DFT results

Compound, Symmetry, Theory, Elastic constant C13 [GPa], Elastic constant C33 [GPa], Elastic constant C44 [GPa], Highest spin moment of any atom [Bohr magnetons], Voigt-Reuss-Hill Poisson ratio ν_VRH
Mn₂ZrAs₂, I4/mmm, DFT (PBEsol), 108.0, 150.0, 3.46, 1.998, 0.428